Calculated properties

At the r²SCAN+rVV10 level, a surface Ru atom (bonded to O and 9 Ru, and to Br of the adsorbate; 1.1 Å below the adsorbate-free surface's top heavy atom; one of 3 alike) beside adsorbed atomic Br on Ru(0001), with a quarter layer of O in hcp hollows (2×2) (coverage 0.99 per nm²) shows a ruthenium–oxygen bond length of 2.01 Å, a Ru-Ru bond length (min) of 2.59 Å, a longest Ru–Ru bond length of 2.83 Å and a substrate–adsorbate bond distance d(Ru–Br) of 2.60 Å.